Computed values

| Compound | System | Functional | Remark | Electron affinity [eV] |
|---|---|---|---|---|
| germanium monosulfide | 2D sheet, strained +0.5% along both in-plane axes | PBEsol | - | 3.32 |
| tungsten molybdenum sulfide (WMoS4) | 2D sheet, strained +1.5% along both in-plane axes | TPSS | - | 4.39 |
| Mo2SeTe3 | sheet, +1% uniaxial strain along a shortest lattice vector | r²SCAN | doubtful | 4.09 |
| Al5InSe3Te3 | 2D sheet | PBEsol | doubtful | 3.66 |
| S3SeTi2 | 2D sheet | revPBE | - | 5.70 |
| MoSSe | 2D sheet | r²SCAN | doubtful | 3.90 |
| HfS2Se2Sn | 2D sheet, strained +3% along both in-plane axes | PBE | doubtful | 6.05 |
| Bi2SeTe2 | 2D sheet | PBE+D3(BJ) | doubtful | 4.74 |